DFT results

compound	symmetry	case	method	remark	result
bixbyite In2O3	Ia-3	vacancy of In, charge 0, spin 1/2, on the In site with 6 O at a mean 2.19 Å, about C2 symmetry, nucleus: In with 5 O at 2.05 to 2.21 Å, 3.16 Å from the atom with the most spin, mean of 2 alike	DD-PBE0 on HSE06 geometries	the sign means little, as η is near 1	CQ(¹¹⁵In) -138 MHz
InGaZnO4	P2/m	vacancy of In, Ga and Zn ordered in rows, charge -2, spin 1/2, on the In site with 6 O at a mean 2.19 Å, about Cs symmetry, nucleus: In with 6 O at 2.11 to 2.29 Å, 3.97 Å from the atom with the most spin, mean of 2 alike	HSE06	-	CQ(¹¹⁵In) -139 MHz; asymmetry of the EFG tensor 0.30; net unpaired spin inside the atomic Voronoi polyhedron 0.000 electrons